macedonite (TiPbO3) by r²SCAN for the defects, against the other code's G0W0 band edges → p-type doping limit above the G0W0 VBM 0.66 eV, n-type doping limit below the G0W0 CBM 0.60 eV
PbZrO3 (Pbam) by r²SCAN for the defects, against the other code's G0W0 band edges → p-type doping limit above the G0W0 VBM 1.17 eV
MgBiO3 (R3) by r²SCAN for the defects, against the other code's G0W0 band edges → p-type doping limit above the G0W0 VBM 0.96 eV, n-type doping limit below the G0W0 CBM 1.41 eV
SnBi12O20 (I23) by r²SCAN for the defects, against the other code's G0W0 band edges → p-type doping limit above the G0W0 VBM 1.82 eV
rock-salt MgO by r²SCAN for the defects, against the other code's G0W0 band edges → p-type doping limit above the G0W0 VBM 1.10 eV, n-type doping limit below the G0W0 CBM 1.15 eV
Sr3SbBO3 (P63/mmc) by r²SCAN for the defects, against the other code's G0W0 band edges → p-type doping limit above the G0W0 VBM 0.39 eV, n-type doping limit below the G0W0 CBM 0.27 eV
CaNb2O6 (Pbcn) by r²SCAN for the defects, against the other code's G0W0 band edges → p-type doping limit above the G0W0 VBM 2.09 eV
ZrHfO4 (P21/c) by r²SCAN+rVV10 for the defects, against the other code's G0W0 band edges → p-type doping limit above the G0W0 VBM 1.42 eV
MoZnTeO6 (P21212) by r²SCAN+rVV10 for the defects, against the other code's G0W0 band edges → p-type doping limit above the G0W0 VBM 1.79 eV, n-type doping limit below the G0W0 CBM 0.94 eV
CaTe2O5 (P21/c) by r²SCAN for the defects, against the other code's G0W0 band edges → p-type doping limit above the G0W0 VBM 2.08 eV, n-type doping limit below the G0W0 CBM 1.30 eV
MgSb2O4 (P42/mbc) by r²SCAN for the defects, against the other code's G0W0 band edges → p-type doping limit above the G0W0 VBM 1.68 eV, n-type doping limit below the G0W0 CBM 0.13 eV
BaSiTeO6 (P312) by r²SCAN for the defects, against the other code's G0W0 band edges → p-type doping limit above the G0W0 VBM 3.09 eV, n-type doping limit below the G0W0 CBM 1.20 eV